Al2MoTi3(10-10) in #164, 11.6 Å thick
functional: r2SCAN+rVV10
surface energy γ: 2.63 J m-2

TaTiSb(100) in #139, 4.0 Å thick
functional: DFT-r2SCAN
surface energy γ: 1.74 J m-2

K3BP2(110) in #15, 18.5 Å thick
functional: DFT (LDA)
remark: doubtful: it includes the strain energy of another functional's geometry
surface energy γ: 0.30 J m-2

Ga2PSb(010) in #8, 8.2 Å thick
functional: DFT-PBEsol
surface energy γ: 0.61 J m-2

AuPtCa2(010) in #11, 8.8 Å thick
functional: r2SCAN+SOC
remark: doubtful: it includes the strain energy of another functional's geometry
surface energy γ: 0.93 J m-2

AuIrTi4(110) in #123, 8.6 Å thick
functional: vdW-DF-C09
remark: doubtful: it includes the strain energy of another functional's geometry
surface energy γ: 2.56 J m-2

GaZn2Hf2(100) in #127, 12.8 Å thick
functional: DFT-r2SCAN
surface energy γ: 1.85 J m-2

BaLaZn2Si2 in P-3m1, (11-20) surface, 8.5 Å film
functional: DFT-r2SCAN
surface energy γ: 1.07 J m-2

RhSc3(010) in #62, 12.6 Å thick
functional: r2SCAN+SOC
remark: doubtful: it includes the strain energy of another functional's geometry
surface energy γ: 1.36 J m-2

Bi2AuSr(100) in #129, 9.5 Å thick
functional: DFT-HSE06
remark: doubtful: it includes the strain energy of another functional's geometry
surface energy γ: 0.40 J m-2

PtMo2Ti3(110) in #123, 8.9 Å thick
functional: DFT-r2SCAN
surface energy γ: 2.25 J m-2

SnPd5(10-10) in #155, 4.2 Å thick
functional: SevenNet-l3i5 (machine-learned potential)
surface energy γ: 1.41 J m-2

SnRu(110) in #221, 18.1 Å thick
functional: PET-MAD-S 1.6+D3(BJ) (machine-learned potential)
surface energy γ: 1.60 J m-2

BiAgOSe(101) in #129, 11.0 Å thick
functional: N12
remark: doubtful: it includes the strain energy of another functional's geometry
surface energy γ: 0.52 J m-2

ZrHf3Mg3(0001) in #176, 4.9 Å thick
functional: N12
remark: doubtful: it includes the strain energy of another functional's geometry
surface energy γ: 1.39 J m-2

W4Ta(100) in #87, 14.2 Å thick
functional: DFT (LDA)
remark: doubtful: it includes the strain energy of another functional's geometry
surface energy γ: 4.22 J m-2